Calculated properties

At the r2SCAN+D3(BJ) level, a sheet of TaNbCSe2 in P3m1 (2 layers) shows an energy of cleavage of 0.6 J/m².

At the DFT-LDA level, a (0 0 1)-oriented BaPdZn2 surface in Cmcm (11.3 Å slab) shows a density of electronic states g(E) within roughly 0.2 eV on either side of the Fermi level of 0.484 states/eV per atom.

According to HSE, MgCd3S3Se in P3m1 has a calculated max. energy gap near E_F of 2.035 eV and a calculated energy separation between the highest filled and lowest empty states of 2.035 eV.

At the OFR2 level, a neutral Cu-site vacancy (V_Cu) in NiCu2Al4 in I4/mmm (supercell size: 28 atoms, reference: pure elements) (remark: doubtful: it includes the strain energy of another functional's geometry) shows a defect formation enthalpy ΔH_f of 0.4 eV.